HfZrO4 (space group Pc), W on Hf's site next to a vacancy of O, polar orthorhombic phase, Hf and Zr in alternate (001) planes, charge +2, on the O site with 2 Hf at 2.13 to 2.25 Å and 2 Zr at 2.13 to 2.26 Å; DFT (r2SCAN) (remark: the ground state's spin is unsure); Bader charge of Hf (one atom 3.0 Å from the defect's centre): 2.61 e; Bader charge of O (one atom 3.0 Å from the defect's centre): -1.32 e; Bader charge of O (mean over 2 atoms 3.1 Å from the defect's centre): -1.33 e; Bader charge of O (one atom 3.2 Å from the defect's centre): -1.36 e; Bader charge of O (one atom 3.4 Å from the defect's centre): -1.34 e; Bader charge of O (one atom 4.3 Å from the defect's centre): -1.31 e